Simulation summary

TiP2S6 [Fdd2] was studied in r²SCAN, where its phonon contribution to the Helmholtz free energy (T = 50 K) equals 51 meV/atom, its phonon contribution to the Helmholtz free energy (T = 100 K) equals 48 meV/atom, its phonon contribution to the Helmholtz free energy (T = 200 K) equals 34 meV/atom, its phonon contribution to the Helmholtz free energy (T = 298 K) equals 11 meV/atom, its phonon contribution to the Helmholtz free energy (T = 600 K) equals -99 meV/atom and its phonon contribution to the Helmholtz free energy (T = 1000 K) equals -301 meV/atom. Within r2SCAN+U, trigonal MnPtGeO₆ [P-31c] is found to have a phonon contribution to the Helmholtz free energy (T = 50 K) of 78 meV/atom, a phonon contribution to the Helmholtz free energy (T = 100 K) of 77 meV/atom, a phonon contribution to the Helmholtz free energy (T = 200 K) of 71 meV/atom, a phonon contribution to the Helmholtz free energy (T = 298 K) of 59 meV/atom, a phonon contribution to the Helmholtz free energy (T = 600 K) of -11 meV/atom and a phonon contribution to the Helmholtz free energy (T = 1000 K) of -159 meV/atom. trigonal magnesium zinc nitride MgZn₂N₂ [P-3m1] was studied in r²SCAN, where its phonon contribution to the Helmholtz free energy (T = 50 K) equals 55 meV/atom, its phonon contribution to the Helmholtz free energy (T = 100 K) equals 53 meV/atom, its phonon contribution to the Helmholtz free energy (T = 200 K) equals 42 meV/atom, its phonon contribution to the Helmholtz free energy (T = 298 K) equals 22 meV/atom, its phonon contribution to the Helmholtz free energy (T = 600 K) equals -76 meV/atom and its phonon contribution to the Helmholtz free energy (T = 1000 K) equals -264 meV/atom. Within r2SCAN+U, trigonal silver iron gallium oxide Ag₂FeGaO₄ [P-3m1] is found to have a phonon contribution to the Helmholtz free energy (T = 50 K) of 58 meV/atom, a phonon contribution to the Helmholtz free energy (T = 100 K) of 56 meV/atom, a phonon contribution to the Helmholtz free energy (T = 200 K) of 45 meV/atom, a phonon contribution to the Helmholtz free energy (T = 298 K) of 25 meV/atom, a phonon contribution to the Helmholtz free energy (T = 600 K) of -72 meV/atom and a phonon contribution to the Helmholtz free energy (T = 1000 K) of -256 meV/atom. Within r²SCAN, Ag3CuF7 [Cm] is found to have a phonon contribution to the Helmholtz free energy (T = 50 K) of 38 meV/atom, a phonon contribution to the Helmholtz free energy (T = 100 K) of 34 meV/atom, a phonon contribution to the Helmholtz free energy (T = 200 K) of 16 meV/atom, a phonon contribution to the Helmholtz free energy (T = 298 K) of -12 meV/atom, a phonon contribution to the Helmholtz free energy (T = 600 K) of -140 meV/atom and a phonon contribution to the Helmholtz free energy (T = 1000 K) of -367 meV/atom. Within r²SCAN, Na2MgGeO4 [Pc] is found to have a phonon contribution to the Helmholtz free energy (T = 50 K) of 66 meV/atom, a phonon contribution to the Helmholtz free energy (T = 100 K) of 65 meV/atom, a phonon contribution to the Helmholtz free energy (T = 200 K) of 56 meV/atom, a phonon contribution to the Helmholtz free energy (T = 298 K) of 39 meV/atom, a phonon contribution to the Helmholtz free energy (T = 600 K) of -48 meV/atom and a phonon contribution to the Helmholtz free energy (T = 1000 K) of -219 meV/atom. Within r2SCAN+rVV10, rhombohedral strontium magnesium selenide SrMgSe₂ [R-3m] is found to have a phonon contribution to the Helmholtz free energy (T = 50 K) of 26 meV/atom, a phonon contribution to the Helmholtz free energy (T = 100 K) of 21 meV/atom, a phonon contribution to the Helmholtz free energy (T = 200 K) of 0.0 meV/atom, a phonon contribution to the Helmholtz free energy (T = 298 K) of -33 meV/atom, a phonon contribution to the Helmholtz free energy (T = 600 K) of -177 meV/atom and a phonon contribution to the Helmholtz free energy (T = 1000 K) of -428 meV/atom. Within r²SCAN, CuPdTeO6 [C2/c] is found to have a phonon contribution to the Helmholtz free energy (T = 50 K) of 73 meV/atom, a phonon contribution to the Helmholtz free energy (T = 100 K) of 72 meV/atom, a phonon contribution to the Helmholtz free energy (T = 200 K) of 64 meV/atom, a phonon contribution to the Helmholtz free energy (T = 298 K) of 50 meV/atom, a phonon contribution to the Helmholtz free energy (T = 600 K) of -29 meV/atom and a phonon contribution to the Helmholtz free energy (T = 1000 K) of -188 meV/atom. tetragonal erbium chromium oxide ErCrO₄ [I4₁22] was studied in r2SCAN+U, where its phonon contribution to the Helmholtz free energy (T = 50 K) equals 69 meV/atom, its phonon contribution to the Helmholtz free energy (T = 100 K) equals 68 meV/atom, its phonon contribution to the Helmholtz free energy (T = 200 K) equals 58 meV/atom, its phonon contribution to the Helmholtz free energy (T = 298 K) equals 40 meV/atom, its phonon contribution to the Helmholtz free energy (T = 600 K) equals -49 meV/atom and its phonon contribution to the Helmholtz free energy (T = 1000 K) equals -221 meV/atom. cubic silver scandium telluride AgSc₅Te₈ [F-43m] was studied in r2SCAN+rVV10, where its phonon contribution to the Helmholtz free energy (T = 50 K) equals 23 meV/atom, its phonon contribution to the Helmholtz free energy (T = 100 K) equals 16 meV/atom, its phonon contribution to the Helmholtz free energy (T = 200 K) equals -10 meV/atom, its phonon contribution to the Helmholtz free energy (T = 298 K) equals -48 meV/atom, its phonon contribution to the Helmholtz free energy (T = 600 K) equals -207 meV/atom and its phonon contribution to the Helmholtz free energy (T = 1000 K) equals -478 meV/atom. Within r²SCAN, tetragonal magnesium indium aluminum oxide MgInAlO₄ [P4₁22] is found to have a phonon contribution to the Helmholtz free energy (T = 50 K) of 76 meV/atom, a phonon contribution to the Helmholtz free energy (T = 100 K) of 75 meV/atom, a phonon contribution to the Helmholtz free energy (T = 200 K) of 69 meV/atom, a phonon contribution to the Helmholtz free energy (T = 298 K) of 57 meV/atom, a phonon contribution to the Helmholtz free energy (T = 600 K) of -16 meV/atom and a phonon contribution to the Helmholtz free energy (T = 1000 K) of -166 meV/atom. orthorhombic LiInSiO₄ [Pnma] was studied in r²SCAN, where its phonon contribution to the Helmholtz free energy (T = 50 K) equals 80 meV/atom, its phonon contribution to the Helmholtz free energy (T = 100 K) equals 79 meV/atom, its phonon contribution to the Helmholtz free energy (T = 200 K) equals 72 meV/atom, its phonon contribution to the Helmholtz free energy (T = 298 K) equals 58 meV/atom, its phonon contribution to the Helmholtz free energy (T = 600 K) equals -17 meV/atom and its phonon contribution to the Helmholtz free energy (T = 1000 K) equals -171 meV/atom. monoclinic GeBr₂F₁₀ [P2₁/c] was studied in r2SCAN+rVV10, where its phonon contribution to the Helmholtz free energy (T = 50 K) equals 54 meV/atom, its phonon contribution to the Helmholtz free energy (T = 100 K) equals 50 meV/atom, its phonon contribution to the Helmholtz free energy (T = 200 K) equals 36 meV/atom, its phonon contribution to the Helmholtz free energy (T = 298 K) equals 12 meV/atom, its phonon contribution to the Helmholtz free energy (T = 600 K) equals -97 meV/atom and its phonon contribution to the Helmholtz free energy (T = 1000 K) equals -299 meV/atom. rhombohedral magnesium chromium vanadium sulfide Mg₂Cr₃VS₈ [R-3m] was studied in r²SCAN, where its phonon contribution to the Helmholtz free energy (T = 50 K) equals 47 meV/atom, its phonon contribution to the Helmholtz free energy (T = 100 K) equals 45 meV/atom, its phonon contribution to the Helmholtz free energy (T = 200 K) equals 34 meV/atom, its phonon contribution to the Helmholtz free energy (T = 298 K) equals 13 meV/atom, its phonon contribution to the Helmholtz free energy (T = 600 K) equals -89 meV/atom and its phonon contribution to the Helmholtz free energy (T = 1000 K) equals -284 meV/atom. Sr6CdHf(BO3)6 [R-3] was studied in r²SCAN, where its phonon contribution to the Helmholtz free energy (T = 50 K) equals 86 meV/atom, its phonon contribution to the Helmholtz free energy (T = 100 K) equals 84 meV/atom, its phonon contribution to the Helmholtz free energy (T = 200 K) equals 74 meV/atom, its phonon contribution to the Helmholtz free energy (T = 298 K) equals 56 meV/atom, its phonon contribution to the Helmholtz free energy (T = 600 K) equals -29 meV/atom and its phonon contribution to the Helmholtz free energy (T = 1000 K) equals -194 meV/atom. Rb2HfF6 [P-3m1] was studied in r²SCAN, where its phonon contribution to the Helmholtz free energy (T = 50 K) equals 38 meV/atom, its phonon contribution to the Helmholtz free energy (T = 100 K) equals 33 meV/atom, its phonon contribution to the Helmholtz free energy (T = 200 K) equals 12 meV/atom, its phonon contribution to the Helmholtz free energy (T = 298 K) equals -19 meV/atom, its phonon contribution to the Helmholtz free energy (T = 600 K) equals -155 meV/atom and its phonon contribution to the Helmholtz free energy (T = 1000 K) equals -393 meV/atom. Sr2PtN2 [I4/mmm] was studied in r²SCAN, where its phonon contribution to the Helmholtz free energy (T = 50 K) equals 44 meV/atom, its phonon contribution to the Helmholtz free energy (T = 100 K) equals 40 meV/atom, its phonon contribution to the Helmholtz free energy (T = 200 K) equals 23 meV/atom, its phonon contribution to the Helmholtz free energy (T = 298 K) equals -4 meV/atom, its phonon contribution to the Helmholtz free energy (T = 600 K) equals -126 meV/atom and its phonon contribution to the Helmholtz free energy (T = 1000 K) equals -346 meV/atom. Within r2SCAN+rVV10, rhombohedral lanthanum yttrium scandium selenide LaY₂ScSe₆ [R3] is found to have a phonon contribution to the Helmholtz free energy (T = 50 K) of 24 meV/atom, a phonon contribution to the Helmholtz free energy (T = 100 K) of 19 meV/atom, a phonon contribution to the Helmholtz free energy (T = 200 K) of -5 meV/atom, a phonon contribution to the Helmholtz free energy (T = 298 K) of -41 meV/atom, a phonon contribution to the Helmholtz free energy (T = 600 K) of -193 meV/atom and a phonon contribution to the Helmholtz free energy (T = 1000 K) of -454 meV/atom. Within r2SCAN+U, tetragonal strontium manganese molybdenum oxide Sr₂MnMoO₆ [I4/m] is found to have a phonon contribution to the Helmholtz free energy (T = 50 K) of 57 meV/atom, a phonon contribution to the Helmholtz free energy (T = 100 K) of 56 meV/atom, a phonon contribution to the Helmholtz free energy (T = 200 K) of 45 meV/atom, a phonon contribution to the Helmholtz free energy (T = 298 K) of 25 meV/atom, a phonon contribution to the Helmholtz free energy (T = 600 K) of -71 meV/atom and a phonon contribution to the Helmholtz free energy (T = 1000 K) of -256 meV/atom. Fe2(PO4)3 [R-3c] was studied in r2SCAN+U, where its phonon contribution to the Helmholtz free energy (T = 50 K) equals 80 meV/atom, its phonon contribution to the Helmholtz free energy (T = 100 K) equals 78 meV/atom, its phonon contribution to the Helmholtz free energy (T = 200 K) equals 68 meV/atom, its phonon contribution to the Helmholtz free energy (T = 298 K) equals 51 meV/atom, its phonon contribution to the Helmholtz free energy (T = 600 K) equals -34 meV/atom and its phonon contribution to the Helmholtz free energy (T = 1000 K) equals -200 meV/atom. Within r²SCAN, monoclinic Cs₂NaCo(CN)₆ [P2₁/c] is found to have a phonon contribution to the Helmholtz free energy (T = 50 K) of 92 meV/atom, a phonon contribution to the Helmholtz free energy (T = 100 K) of 88 meV/atom, a phonon contribution to the Helmholtz free energy (T = 200 K) of 72 meV/atom, a phonon contribution to the Helmholtz free energy (T = 298 K) of 49 meV/atom, a phonon contribution to the Helmholtz free energy (T = 600 K) of -59 meV/atom and a phonon contribution to the Helmholtz free energy (T = 1000 K) of -252 meV/atom. Within r²SCAN, monoclinic lithium titanium oxide Li₂Ti₃O₇ [P2₁/m] is found to have a phonon contribution to the Helmholtz free energy (T = 50 K) of 74 meV/atom, a phonon contribution to the Helmholtz free energy (T = 100 K) of 73 meV/atom, a phonon contribution to the Helmholtz free energy (T = 200 K) of 67 meV/atom, a phonon contribution to the Helmholtz free energy (T = 298 K) of 54 meV/atom, a phonon contribution to the Helmholtz free energy (T = 600 K) of -20 meV/atom and a phonon contribution to the Helmholtz free energy (T = 1000 K) of -173 meV/atom. rock-salt ScSe [Fm-3m] was studied in r²SCAN, where its phonon contribution to the Helmholtz free energy (T = 50 K) equals 28 meV/atom, its phonon contribution to the Helmholtz free energy (T = 100 K) equals 24 meV/atom, its phonon contribution to the Helmholtz free energy (T = 200 K) equals 3 meV/atom, its phonon contribution to the Helmholtz free energy (T = 298 K) equals -28 meV/atom, its phonon contribution to the Helmholtz free energy (T = 600 K) equals -168 meV/atom and its phonon contribution to the Helmholtz free energy (T = 1000 K) equals -413 meV/atom. orthorhombic lanthanum indium oxide La₃InO₆ [Cmc2₁] was studied in r²SCAN, where its phonon contribution to the Helmholtz free energy (T = 50 K) equals 50 meV/atom, its phonon contribution to the Helmholtz free energy (T = 100 K) equals 48 meV/atom, its phonon contribution to the Helmholtz free energy (T = 200 K) equals 35 meV/atom, its phonon contribution to the Helmholtz free energy (T = 298 K) equals 13 meV/atom, its phonon contribution to the Helmholtz free energy (T = 600 K) equals -92 meV/atom and its phonon contribution to the Helmholtz free energy (T = 1000 K) equals -290 meV/atom.